DFT results

Q: What does r2SCAN give for InZnBaLiF$_6$ (F-43m)?
A: The B$_0$ is 70 GPa.